With GGA-PBE, we obtain for an isolated sheet of STeW (R3m, #160) (2 layers) a calculated smallest direct gap of 0.577 eV.

Calculations on the (11-20) face of AlAsInP (P3m1, #156) (10.3 Å film) with DFT-LDA yield a calculated smallest direct gap of 1.148 eV.

Calculations on Au2O3 (Fdd2) with HSE06@PBE yield a calculated smallest direct gap of 2.804 eV.

Calculations on the (010) face of M'-LuO4Ta (P2/c, #13) (16.2 Å film) with GGA-PBEsol yield a calculated smallest direct gap of 4.142 eV.

Calculations on a sheet of In2TeSe (R3m) (1 layer) with PBE+D4 yield a calculated smallest direct gap of 1.145 eV.

With GGA-PBE, we obtain for the (11-20) face of Al2GaInP4 (R3m, #160) (3.9 Å film) a calculated smallest direct gap of 2.204 eV.

Calculations on BiSbSe3 (R3m, #160) with r2SCAN+rVV10 (remark: doubtful: the gap is so narrow that the bands may be crossed or inverted) yield a calculated smallest direct gap of 0.126 eV.

Calculations on the (110) face of cubic GaN (6.4 Å film) with PBE0@PBE yield a calculated smallest direct gap of 3.435 eV. As measured, bulk GaN (zincblende, F-43m) has a band gap of 3.28 eV (0 K).